AlNpO3 (R-3c, No. 167) by r²SCAN+U => magnitude of the O quadrupole coupling constant 0.841 MHz, highest ν_NQR(O) 0.248 MHz
Al2CaPd4Y (P-6m2, No. 187) by r²SCAN => real relative permittivity (n² − k²) at 633 nm -6.6, ε2 at 633 nm 7.7